Calculated properties

| Crystal | Symmetry | Method | Hole eff. mass (b direction) [m₀] | Hole effective mass along the c axis [m₀] |
|---|---|---|---|---|
| Cs₂U₂S₅ | Cmce, no. 64 | r2SCAN+rVV10 | 7.5 | 7.6 |